Simulation summary

Crystal	Space group	System	Method	Remark	Result
Ta2WC3	C2/m	-	GGA-PBEsol	-	D(E) averaged from about 0.4 eV below to about 0.4 eV above EF 0.361 states/eV per atom
W2S3Se	P3m1	on the lattice of Ge2S3Se	rev-vdW-DF2	-	D(E) averaged from about 0.4 eV below to about 0.4 eV above EF 0.482 states/eV per atom
Hf5WCN5	P3m1	at 8 GPa	GGA-PBE	-	D(E) averaged from about 0.4 eV below to about 0.4 eV above EF 0.334 states/eV per atom
WMo3STe7	Pm	+6.75% shear strain between [010] and [001]	LAK	-	D(E) averaged from about 0.4 eV below to about 0.4 eV above EF 0.254 states/eV per atom
Hg2Sb2Te5	P3m1	P3m1 order with 29% unlike pairs	DFT-LDA	-	D(E) averaged from about 0.4 eV below to about 0.4 eV above EF 0.431 states/eV per atom
copper(II) oxide (CuO)	R-3m	on the lattice of NiO	GGA-PBEsol	-	D(E) averaged from about 0.4 eV below to about 0.4 eV above EF 0.724 states/eV per atom
Ga5AlP3Sb3	R3	-	GGA-PBE	-	D(E) averaged from about 0.4 eV below to about 0.4 eV above EF 0.065 states/eV per atom
Zr4SSe6Te	P3m1	+0.5% biaxial strain in the (0001) plane	GFN1-xTB (tight binding)	doubtful: it relaxed to a cell whose proportions differ from the given one's by over 8%	D(E) averaged from about 0.4 eV below to about 0.4 eV above EF 0.517 states/eV per atom; strain energy 0.388 meV atom⁻¹; mean in-plane stress (negative in compression) 0.447 GPa
Ti2TaNi2Al11	P4mm	-	GGA-PBE	-	D(E) averaged from about 0.4 eV below to about 0.4 eV above EF 0.406 states/eV per atom
TiTaW2Co12	Amm2	+1.5% biaxial strain in the (001) plane	GGA-PBE	-	D(E) averaged from about 0.4 eV below to about 0.4 eV above EF 0.963 states/eV per atom
CaPtGa	Pnma	-2% uniaxial strain along [100]	GGA-PBEsol	-	D(E) averaged from about 0.4 eV below to about 0.4 eV above EF 0.515 states/eV per atom; strain energy 2.044 meV atom⁻¹; σ (uniaxial, tension positive) -1.694 GPa
α-Ta5Si3	I4/mcm	+0.8% biaxial strain in the (001) plane	r2SCAN meta-GGA	-	D(E) averaged from about 0.4 eV below to about 0.4 eV above EF 0.352 states/eV per atom; strain energy 2.738 meV atom⁻¹; mean in-plane stress (negative in compression) 3.454 GPa
TaV2ReS8	P2/m	on the lattice of TaW2ReS8	r²SCAN+D3(BJ)	-	D(E) averaged from about 0.4 eV below to about 0.4 eV above EF 0.567 states/eV per atom
TaWMo2Se8	Cm	+2.25% uniaxial strain along [010]	r²SCAN+rVV10	doubtful	D(E) averaged from about 0.4 eV below to about 0.4 eV above EF 0.246 states/eV per atom
CaHf4O8	R-3m	-	revPBE	-	D(E) averaged from about 0.4 eV below to about 0.4 eV above EF 0.296 states/eV per atom
HfTi7Si8	Cm	-2.4% uniaxial strain along [010]	r2SCAN meta-GGA	-	D(E) averaged from about 0.4 eV below to about 0.4 eV above EF 0.367 states/eV per atom; strain energy 6.450 meV atom⁻¹; σ (uniaxial, tension positive) -5.399 GPa